DFT results

HNMe2 adsorbed on bare NiAl(110) (molecular adsorption, coverage 1.08 nm⁻²) was studied in r2SCAN+rVV10, where its shortest interfacial N-Al bond, adsorbate N to substrate Al equals 2.11 angstrom, its largest Δd(C-N) on adsorption equals 0.024 angstrom, its largest Δd(C-H) on adsorption equals -0.010 angstrom and its largest Δd(N-H) on adsorption equals 0.010 angstrom.